Calculations on KAlO2 (No. 5) with r2SCAN (remark: without LO-TO splitting) yield a top optical phonon of 850 cm-1.
Calculations on AsOF (No. 2) (at 8 GPa) with rVV10 yield a lowest optical phonon at the zone centre (negative if imaginary) of -235.8 cm⁻¹.
Calculations on Zr2AuZn (No. 47) with r2SCAN yield an energy of formation of -0.4 eV/atom.
With HSE06, we obtain for Rb2TaCl3F (No. 71) a lowest optical phonon at the zone centre (negative if imaginary) of 34.47 cm⁻¹.
With PBEsol, we obtain for L12 VRh3 (+0.75% uniaxial strain along [111]) (remark: without LO-TO splitting) a top optical phonon of 238 cm-1.
With PBEsol, we obtain for Al7NP6 (No. 119) an elastic constant C13 of 72.78 GPa, an elastic constant C33 of 124.4 GPa, an elastic constant C44 of 60.99 GPa, a Poisson's ratio (Hill average) of 0.281, a Vickers hardness (empirical estimate) of 7.374 GPa and a longitudinal speed of sound in a polycrystal of 8.041 km/s.
Calculations on BeHg3S4 (I-42m) (-0.5% biaxial strain in the (001) plane) with PBEsol yield an energy relative to the unstrained cell of 0.228 meV/atom and a mean in-plane stress, positive in tension of -0.336 GPa.
With DSH, we obtain for MgCdZn3S5 (R3m) a calculated band gap of 3.4 eV.